Simulation summary

Calculations on the (001) surface of Zr in Fm-3m (6.8 Å film) with PET-MAD-S 1.6 (machine-learned potential) yield a γ$_{surf}$ of 1.62 J/m². When Zr (α (hcp), P63/mmc) is measured, the mean surface energy is 1.9 J/m².
Calculations on the (100) surface of WTiO4 in I-4m2 (3.9 Å film) with DFT-PBE yield a γ$_{surf}$ of 0.69 J/m².
With DFT-PBE, we obtain for the (100) surface of PtNiSi in I-4m2 (7.8 Å film) (remark: doubtful: it includes the strain energy of another functional's geometry) a γ$_{surf}$ of 1.52 J/m².
With PET-MAD-S 1.6 (machine-learned potential), we obtain for a (010) slab of B$_4$N$_3$P in Cm (4.1 Å film) a γ$_{surf}$ of 1.01 J/m².
Calculations on a (10$\bar{1}$0) slab of w-BN in P6$_3$mc (6.6 Å film) with DFT-PBE yield a γ$_{surf}$ of -0.61 J/m².
Calculations on a (010) slab of FeCo$_2$Pt$_3$ in C2/m (7.6 Å film) with WC (remark: doubtful: it includes the strain energy of another functional's geometry) yield a γ$_{surf}$ of 2.71 J/m².
Calculations on a (010) slab of LiLa$_2$TaO$_6$ in P2$_1$/c (5.8 Å film) with SevenNet-l3i5 (machine-learned potential) yield a γ$_{surf}$ of 0.89 J/m².
Calculations on a (100) slab of Mg$_3$H$_2$Cl$_4$ in I4/mmm (10.9 Å film) with PBE+D3 (remark: doubtful: it includes the strain energy of another functional's geometry) yield a γ$_{surf}$ of 0.33 J/m².